First-principles data

| compound | system | method | remark | result |
|---|---|---|---|---|
| gaseous PBr2⁺ | singlet, cation of: phosphorus dibromide | ωB97X-D3(BJ) | - | P Hirshfeld charge 0.48 e; Hirshfeld (stockholder) charge of each Br atom 0.26 e |
| gaseous PHCl2 | name: dichlorophosphine | ωB97X-D3(BJ) | - | P Hirshfeld charge 0.18 e; H Hirshfeld charge 0.00 e; Hirshfeld (stockholder) charge of each Cl atom -0.09 e |
| gaseous P(CF3)3⁻ | doublet, anion of: tris(trifluoromethyl)phosphine | ωB97X-D3(BJ) | - | P Hirshfeld charge -0.14 e; least positive Hirshfeld charge on one trifluoromethyl ligand -0.32 e; most positive Hirshfeld charge on one trifluoromethyl ligand -0.23 e; Hirshfeld spin density on P 0.52; lowest Hirshfeld spin population on one trifluoromethyl ligand 0.03; highest Hirshfeld spin population on one trifluoromethyl ligand 0.23 |
| gaseous PH2F⁻ | doublet, anion of: fluorophosphine | ωB97X-D3(BJ) | the ion is at best metastable | P Hirshfeld charge -0.38 e; Hirshfeld (stockholder) charge of each H atom -0.07 e; F Hirshfeld charge -0.49 e; Hirshfeld spin density on P 0.75; Hirshfeld spin population ρ<sub>spin</sub> of each H 0.04; Hirshfeld spin density on F 0.18 |
| gaseous PHMe⁻ | singlet, anion of: hydrido(methyl)phosphorus | ωB97X-D3(BJ) | - | P Hirshfeld charge -0.64 e; Hirshfeld (stockholder) charge of the terminal H directly attached to the central P -0.10 e; methyl ligand charge (Hirshfeld) -0.26 e |
| gaseous PCl2Br⁺ | doublet, cation of: bromodichlorophosphine | ωB97X-D3(BJ) | - | P Hirshfeld charge 0.41 e; Hirshfeld (stockholder) charge of each Cl atom 0.17 e; Br Hirshfeld charge 0.24 e; Hirshfeld spin density on P 0.52; Hirshfeld spin population ρ<sub>spin</sub> of each Cl 0.14; Hirshfeld spin density on Br 0.19 |
| gaseous PO2F⁺ | doublet, cation of: fluorodioxophosphorus | ωB97X-D3(BJ) | - | P Hirshfeld charge 0.94 e; minimum Hirshfeld charge on a single O atom -0.11 e; maximum O partial atomic charge (Hirshfeld) 0.10 e; F Hirshfeld charge 0.07 e; Hirshfeld spin density on P 0.03; lowest Hirshfeld atomic spin density among the O atoms 0.11 |
| gaseous P(SiH3)2⁻ | singlet, anion of: bis(silyl)phosphorus | ωB97X-D3(BJ) | - | P Hirshfeld charge -0.50 e; Hirshfeld charge on each silyl ligand -0.25 e |
| gaseous PO2I⁺ | doublet, cation of: iododioxophosphorus | ωB97X-D3(BJ) | - | P Hirshfeld charge 0.66 e; Hirshfeld (stockholder) charge of each O atom -0.21 e; I Hirshfeld charge 0.75 e; Hirshfeld spin density on P 0.00; Hirshfeld spin population ρ<sub>spin</sub> of each O 0.03; Hirshfeld spin density on I 0.93 |
| gaseous PCl3 | name: phosphorus trichloride | ωB97X-D3(BJ) | - | P Hirshfeld charge 0.23 e; Hirshfeld (stockholder) charge of each Cl atom -0.08 e |
| gaseous PMe2(NHtBu) | name: (tert-butylamino)dimethylphosphine | ωB97X-D3(BJ) | - | P Hirshfeld charge 0.14 e; net Hirshfeld charge of each methyl (CH3) ligand -0.04 e; Hirshfeld charge on the tert-butylamido ligand -0.06 e |
| gaseous PCl⁺ | doublet, cation of: phosphorus monochloride | ωB97X-D3(BJ) | - | P Hirshfeld charge 0.70 e; Cl Hirshfeld charge 0.30 e; Hirshfeld spin density on P 0.83; Hirshfeld spin density on Cl 0.17 |
| gaseous P(NH2)2⁺ | singlet, cation of: diamidophosphorus | ωB97X-D3(BJ) | - | P Hirshfeld charge 0.55 e; stockholder (Hirshfeld) charge on each amido group 0.23 e |
| gaseous PH3 | name: phosphine | ωB97X-D3(BJ) | - | P Hirshfeld charge 0.01 e; Hirshfeld (stockholder) charge of each H atom 0.00 e |
| gaseous PHEt | name: ethylhydridophosphorus | ωB97X-D3(BJ) | - | P Hirshfeld charge 0.04 e; Hirshfeld (stockholder) charge of the terminal H directly attached to the central P -0.01 e; net Hirshfeld charge on the Et ligand -0.03 e; Hirshfeld spin density on P 0.87; Hirshfeld N<sub>α</sub> − N<sub>β</sub> for the terminal H on the central P 0.03; Hirshfeld spin population of the C2H5 ligand 0.10 |
| gaseous PCl2(NEt2)⁻ | doublet, anion of: dichloro(diethylamino)phosphine | ωB97X-D3(BJ) | - | P Hirshfeld charge 0.12 e; minimum Hirshfeld charge on a single Cl atom -0.47 e; maximum Cl partial atomic charge (Hirshfeld) -0.46 e; Hirshfeld partial charge on the diethylamino group -0.19 e; Hirshfeld spin density on P 0.74; lowest Hirshfeld atomic spin density among the Cl atoms 0.04 |